DFT results

- ZnHg2Se2Te (space group P1): HSE06 (remark: doubtful: it includes the strain energy of another functional's geometry) E_mix (ref. Hg₃Se₂Te and Zn₃Se₂Te, both P31m) 10.23 meV atom⁻¹
- Zn₅HgSe₄Te₂ (space group No. 157): HSE06 (remark: doubtful: it includes the strain energy of another functional's geometry) E_mix (ref. Hg₃Se₂Te and Zn₃Se₂Te, both P31m) 4.859 meV atom⁻¹
- Zn₃Hg₃Se₄Te₂ (space group No. 8): r2SCAN E_mix (ref. Hg₃Se₂Te and Zn₃Se₂Te, both P31m) 16.68 meV atom⁻¹